Simulation summary

Q: What does r2SCAN give for monoclinic LaAlGeO5 (space group C2/c)?
A: The average Bader volume of La is 17.7 Å3, the average Bader volume of Al is 3.3 Å3, the average Bader volume of Ge is 7.6 Å3 and the average Bader volume of O is 13.4 Å3.

Task: estimate the r2SCAN result for orthorhombic NpCo2B6 (space group Immm).
Answer: average Bader volume of Np 16.6 Å3, average Bader volume of Co 9.0 Å3 and average Bader volume of B 7.4 Å3

Q: What does r²SCAN+U give for monoclinic Ag2MgCoF6 (space group P21/c)?
A: The average Bader volume of Ag is 17.8 Å3, the average Bader volume of Mg is 4.4 Å3, the average Bader volume of Co is 8.8 Å3 and the average Bader volume of F is 12.3 Å3.

Q: What does r2SCAN give for orthorhombic Ti12AuGa3 (space group Pmmm)?
A: The average Bader volume of Ti is 13.6 Å3, the average Bader volume of Au is 27.5 Å3 and the average Bader volume of Ga is 23.3 Å3.

Q: What does r2SCAN give for tetragonal NbPd6Al (space group P4/mmm)?
A: The average Bader volume of Nb is 12.5 Å3, the average Bader volume of Pd is 16.4 Å3 and the average Bader volume of Al is 8.1 Å3.

Q: What does r²SCAN+U give for tetragonal Mg14ZnMnO16 (space group P4/mmm)?
A: The average Bader volume of Mg is 4.5 Å3, the average Bader volume of Zn is 8.5 Å3, the average Bader volume of Mn is 9.0 Å3 and the average Bader volume of O is 13.9 Å3.

Task: estimate the r2SCAN result for monoclinic Pd2Pt3Ga2 (space group C2/m).
Answer: average Bader volume of Pd 16.0 Å3, average Bader volume of Pt 17.8 Å3 and average Bader volume of Ga 10.6 Å3

Q: What does r2SCAN give for La8FeGa2 (space group C2/m)?
A: The average Bader volume of La is 29.5 Å3, the average Bader volume of Fe is 29.1 Å3 and the average Bader volume of Ga is 33.2 Å3.